- Hf4Zr2FeAs2 in Amm2: PET-OMat-S (machine-learned potential) bulk elastic modulus 126 GPa
- Zn$_2$CaSrCl$_8$ in I-4: DFT (PBEsol) bulk elastic modulus 40 GPa
- VNbRbCsN$_4$ in F-43m: BEEF-vdW bulk elastic modulus 97 GPa
- Cu$_2$LaF$_6$ in C2/m: DFT (PBEsol) bulk elastic modulus 48 GPa
- AuCuPd$_7$ in Cm: EAM (force field) bulk elastic modulus 182 GPa
- A15 PtMo$_3$: MACE-MPA-0 (machine-learned potential) bulk elastic modulus 305 GPa
- Ta4Mo3Ir in Pmmm: HSE06 hybrid DFT bulk elastic modulus 261 GPa
- PdSr$_3$Ba in Pm-3m: HSE06 hybrid DFT bulk elastic modulus 18 GPa
- In$_2$ZnSeS$_3$ in Cm: PET-OMat-S (machine-learned potential) bulk elastic modulus 38 GPa
- ZrGeSSe3 in Cmc21: rVV10 bulk elastic modulus 31 GPa
- Ir$_2$ZrCa in P4/mmm: DFT (PBEsol) bulk elastic modulus 131 GPa
- GaCuAu$_2$Sc$_4$ in R-3m: DFT (PBEsol) bulk elastic modulus 105 GPa
- In$_4$Ag in I4/m: DFT (PBEsol) bulk elastic modulus 44 GPa
- SrSO$_2$ in Aea2: DFT (PBEsol) bulk elastic modulus 59 GPa
- Au$_2$Ca$_2$AsSb in P3m1: SevenNet-0 (machine-learned potential) bulk elastic modulus 46 GPa
- Fe2Ni5 in C2/m: EAM (force field) bulk elastic modulus 250 GPa
- Zn$_2$IrMg in I4/mmm: MACE-MPA-0 (machine-learned potential) bulk elastic modulus 117 GPa
- CdZn$_3$Ca$_4$Ba$_4$ in Cm: PET-OMAD-S (machine-learned potential) bulk elastic modulus 14 GPa
- Cu$_2$NiPd$_3$ in P4/mmm: PET-OMat-S (machine-learned potential) bulk elastic modulus 158 GPa
- GaIrBa$_2$N in P4/mmm: PET-OMat-S (machine-learned potential) bulk elastic modulus 58 GPa
- IrPTe in P213: PET-OMAD-S (machine-learned potential) bulk elastic modulus 160 GPa
- SnAgAu$_4$ in C2/m: DFT (PBEsol) bulk elastic modulus 136 GPa
- Ni$_3$Cu$_2$Ge$_2$ in R-3m: DFT (PBEsol) bulk elastic modulus 165 GPa
- Sn3SSe5 in P31m: rev-vdW-DF2 bulk elastic modulus 33 GPa